Q: What does DFT (r2SCAN) give for MnS₈Ti₄ [No. 12]?
A: The elastic stiffness constant C46 is -4.0 GPa.

Task: estimate the DFT (r2SCAN) result for BaCl2·2H2O [P21/c].
Answer: elastic stiffness constant C44 11.2 GPa, elastic stiffness constant C55 18.8 GPa, elastic stiffness constant C66 13.2 GPa, elastic stiffness constant C15 5.6 GPa, elastic stiffness constant C25 -0.3 GPa and elastic stiffness constant C35 -4.2 GPa

Task: estimate the DFT (r2SCAN) result for LiPrSn [No. 186].
Answer: elastic stiffness constant C11 107 GPa, elastic stiffness constant C12 22.8 GPa, elastic stiffness constant C13 29.4 GPa, elastic stiffness constant C33 83.9 GPa and elastic stiffness constant C44 46.1 GPa

Q: What does DFT (r2SCAN) give for CuPdRbSe₅ [No. 11]?
A: The elastic stiffness constant C46 is 3.4 GPa.

Task: estimate the DFT (r2SCAN) result for Ag₂La₃Sn₄ [No. 12].
Answer: elastic stiffness constant C44 31.3 GPa, elastic stiffness constant C55 24.9 GPa, elastic stiffness constant C66 52.7 GPa, elastic stiffness constant C15 -4.5 GPa, elastic stiffness constant C25 5.2 GPa and elastic stiffness constant C35 -13.6 GPa

Q: What does DFT (r2SCAN) give for Al₂Cu₄MgSc [No. 123]?
A: The elastic stiffness constant C11 is 197 GPa, the elastic stiffness constant C12 is 44.7 GPa, the elastic stiffness constant C13 is 89.8 GPa, the elastic stiffness constant C33 is 155 GPa, the elastic stiffness constant C44 is 70.6 GPa and the elastic stiffness constant C66 is 30.7 GPa.

Task: estimate the r2SCAN+U result for Sr2ScMoO6 [P21/c].
Answer: elastic stiffness constant C46 6.7 GPa

Q: What does DFT (r2SCAN) give for AgIrO₆Sr₂ [No. 2]?
A: The elastic stiffness constant C44 is 41.3 GPa, the elastic stiffness constant C55 is 37.4 GPa, the elastic stiffness constant C66 is 23.8 GPa, the elastic stiffness constant C14 is -5.3 GPa, the elastic stiffness constant C15 is -11.6 GPa and the elastic stiffness constant C16 is -6.4 GPa.

Task: estimate the DFT (r2SCAN) result for CHf₃S₃ [No. 11].
Answer: elastic stiffness constant C46 -4.1 GPa

Q: What does DFT (r2SCAN) give for Pt2ZnSi2 [C2/m]?
A: The elastic stiffness constant C11 is 250 GPa, the elastic stiffness constant C12 is 93.6 GPa, the elastic stiffness constant C13 is 101 GPa, the elastic stiffness constant C22 is 356 GPa, the elastic stiffness constant C23 is 115 GPa and the elastic stiffness constant C33 is 235 GPa.

Q: What does DFT (r2SCAN) give for AgCr₂O₈Pa [No. 119]?
A: The elastic stiffness constant C11 is 216 GPa, the elastic stiffness constant C12 is 101 GPa, the elastic stiffness constant C13 is 102 GPa, the elastic stiffness constant C33 is 243 GPa, the elastic stiffness constant C44 is 25.6 GPa and the elastic stiffness constant C66 is 17.3 GPa.

Task: estimate the DFT (r2SCAN) result for Fe10Si [C2/m].
Answer: elastic stiffness constant C11 337 GPa, elastic stiffness constant C12 110 GPa, elastic stiffness constant C13 93.8 GPa, elastic stiffness constant C22 327 GPa, elastic stiffness constant C23 110 GPa and elastic stiffness constant C33 356 GPa